First-principles data

| Formula | System | measured | Method | Result |
|---|---|---|---|---|
| stannite-type Cu$_{2}$GeHgS$_{4}$ | Te$_\text{S}$ center, 1 in 16 | - | r²SCAN | lattice parameter a 5.551 Å; c-axis lattice parameter 10.58 Å; average distance from the impurity site to the 4 nearest atoms 2.594 Å; ΔV/V (per-atom volumes) 2.453 % |
| hexagonal antiperovskite Ba$_{3}$NNa | - | a = 8.441, c = 6.982 Å (hexagonal antiperovskite) | r²SCAN | lattice parameter a 8.516 Å; c-axis lattice parameter 6.931 Å; theoretical density 3.426 g/cm³; mean nearest-neighbor separation 3.031 Å; avg. distance from N to its 6 NNs 2.720 Å |